Cu$_2$BaO$_4$ in #88
functional: r2SCAN
vibrational frequency with the highest IR intensity: 628 cm-1
integrated IR intensity (strongest peak): 919 km/mol
total IR intensity: 2714 km/mol
frequency of the highest polar LO mode: 676 cm-1

Mg$_2$LaH$_7$ in #92, at 300 kelvin
functional: r2SCAN
percentage ratio of third-order to harmonic forces under classical thermal sampling: 19
percentage of the inverse lifetime of heat-carrying phonons due to four-phonon collisions: 4
percent of lattice heat conduction due to interband phonon tunneling: 9